Calculated properties

compound  symmetry  case  experimental value  theory  remark  electron affinity [eV]
B3 AlAs(110) surface  -  6.1 Å thick film  AlAs (F-43m): electron affinity 3.5 eV (approximate value)  r2SCAN meta-GGA  -  5.03
CuTeBr  #70  two-dimensional (2D) nanosheet, 1L nanosheet  -  rSCAN  -  4.38
ordered AlSe₀.₅S₀.₅  #160  two-dimensional (2D) nanosheet, 1L nanosheet  -  DFT (PBEsol)  -  4.06
Al₃P₂As(112̄0) surface  #156  5.9 Å thick film  -  DFT (PBEsol)  -  5.22
BiInSe₃  #160  two-dimensional (2D) nanosheet, 3 ML  -  PBE+D3(BJ)  doubtful  4.50
GaAlAsSb  Cm  (010) surface, 4.2 Å film  -  DFT (PBE)  -  3.70
α-PbO  #129  two-dimensional (2D) nanosheet, 3 ML  -  HSE06@PBE  -  2.40
thortveitite-type In₂Ge₂O₇(110) surface  -  10.5 Å thick film  -  r2SCAN meta-GGA  -  5.36